[r²SCAN with HSE06's shift] melt-quenched amorphous Ge0.2As0.21P0.15Te0.44 (remark: a learned potential made the glass; this method failed a lab check: Tauc gap, between like materials): calculated Tauc band gap = 0.511 eV
[r2SCAN] melt-quenched amorphous In0.53Ga0.37Ge0.1O1.55 (remark: a learned potential made the glass): total dielectric constant (electronic + ionic) = 13.6
[r²SCAN+rVV10] melt-quenched amorphous Hf0.44Y0.35Ti0.21O1.82 (remark: a learned potential made the glass): density ρ = 6.961 g/cm3, Young's modulus E = 134 GPa, average coordination number of the cations = 6.36, mean bond length = 2.154 angstrom, E_form = -3.71 eV/atom
[r2SCAN] melt-quenched amorphous In0.56Sn0.38Ga0.06Ox (remark: a learned potential made the glass): total dielectric constant (electronic + ionic) = 15.3
[r²SCAN with HSE06's shift] melt-quenched amorphous Ge0.14Se0.58S0.28 (remark: a learned potential made the glass): refractive index (1550 nm) = 2.355
[r²SCAN+rVV10] melt-quenched amorphous carbon-hydrogen (71 at.% C and 29 at.% H, density 2.335 g/cm³) (remark: a learned potential made the glass): Young's modulus E = 289 GPa, mean coordination number ⟨r⟩ = 3.41, mean bond length = 1.481 angstrom, E_form = 0.303 eV/atom, pressure (p) = 13 GPa
[r2SCAN] amorphous B53Al40Ge7 oxide (remark: a learned potential made the glass): total dielectric constant (electronic + ionic) = 5.29
[r²SCAN+rVV10] amorphous Ge25Ga22Te53 (remark: a learned potential made the glass): density ρ = 5.363 g/cm3, Young's modulus E = 31.0 GPa, mean coordination number ⟨r⟩ = 3.17, mean bond length = 2.677 angstrom, E_form = -0.122 eV/atom